DFT results

According to HSE06 hybrid DFT, Li₄TiO₄ [P4/nmm, no. 129] has a calculated smallest direct band-gap energy Eg,dir of 4.73 eV, a ρ of 2.12 g/cm3 and an energy relative to competing phases of 171 meV per atom.
At the r2SCAN meta-GGA level, LiLaTc₂O₆ [R3̄, no. 148] shows a calculated smallest direct band-gap energy Eg,dir of 1.57 eV.